CaMn<sub>2</sub>B<sub>2</sub>O<sub>7</sub> (R32); r2SCAN; net magnetization: 0.67 μ_B/atom
ScCu<sub>2</sub>AlO<sub>4</sub> (P-3m1); PBE; V/N: 11.6 Å^3/atom